compound	case	functional	harmonic wavenumber of the guest with the sheet held still (highest mode) [cm-1]	harmonic wavenumber of the guest with the sheet held still (2nd highest mode) [cm-1]	harmonic wavenumber of the guest with the sheet held still (3rd highest mode) [cm-1]	harmonic wavenumber of the guest with the sheet held still (4th highest mode) [cm-1]	harmonic wavenumber of the guest with the sheet held still (5th highest mode) [cm-1]
one O2 molecule on free-standing nanoporous graphene (one C6 ring removed, 6 pore-edge C atoms replaced by N)	activated complex for permeation	r2SCAN+rVV10	1666	188	186	156	154